{"compound": "pristine Mo(110)", "system": "reaction Ru(tmm)(CO)3 → C7H5O3Ru* + H* (by C-H scission; Ru(tmm)(CO)3 = tricarbonyl(trimethylenemethane)ruthenium) at a full inhibitor layer of butanethiol (bound by BuSH → C4H9S* + ½ H2; 5.9 per nm²), in-plane cell area 1.54 nm², pressure of the gas 10 Pa", "method": "transition-state theory on rev-vdW-DF2//r2SCAN+rVV10", "remark": "not checked against measurements; from a constrained structure, not a true saddle; the final products' energy is unknown; the inhibitors move aside, over an unknown barrier; with estimated vibrations", "log10 of the net rate per site in s⁻¹, ignoring competing reactions (150 °C)": -43.4, "log10 of the net rate per site in s⁻¹, ignoring competing reactions (250 °C)": -35.7, "log10 of the net rate per site in s⁻¹, ignoring competing reactions (350 °C)": -30.4}
{"compound": "gaseous MnMe(CO)2⁺", "system": "cation of: dicarbonyl(methyl)manganese", "method": "ωB97M-V//ωB97X-D3(BJ)", "ground-state spin multiplicity": 6}
{"compound": "perovskite-phase SrTiO3 with Ba occupying 3 of the Sr sites in 4 formula units", "system": "lowest arrangement found, (001) film at +3% biaxial strain, space group Pmm2, pseudocubic axes a ≤ b", "method": "DFT (LDA)", "remark": "the same calculation in r2SCAN+rVV10 missed its lab check; for one orientation of the dopants; the cell is polar, so this may be a frozen ferroelectric's response; r2SCAN+rVV10 missed a lab check of how strain shifts anatase's soft mode; omits the quantum motion that keeps real SrTiO3 non-polar", "soft-mode frequency along a [cm-1]": 72, "soft-mode frequency along b [cm-1]": 72, "soft-mode frequency along c [cm-1]": 163, "soft-mode share of the ionic permittivity along a": 0.12, "soft-mode share of the ionic permittivity along b": 0.12, "soft-mode share of the ionic permittivity along c": 0.12}
{"compound": "antiparallel bilayer SnSe2 with AbC AcB stacking", "system": "out-of-plane pressure of 8 GPa, stacking labeled bottom to top, anions in uppercase", "method": "optB86b-vdW", "remark": "not checked against measurements; sensitive to the choice of valence shells", "interlayer spacing between the facing atomic planes [Å]": 2.266}